- MnPbNa2Cl6 (R3, #146): r2SCAN+U+rVV10 electron mass (in the ab plane) 2.5 m_e, electron mass (along c) 4.4 m_e